{"compound": "alpha-alumina", "space_group": "R-3c", "system": "zinc dopant on an aluminum site, charge +1, spin 1, about C3 symmetry, nucleus: Al with 6 O at 1.84 to 1.96 Å, 1.9 Å from the atom with the most spin, mean of 3 alike", "method": "PBEsol on HSE06 geometries", "remark": "the isotropic part lacks core polarization", "isotropic ²⁷Al hyperfine coupling a [MHz]": -5.53, "axial ²⁷Al hyperfine coupling b (A∥ = a + 2b) [MHz]": 0.23}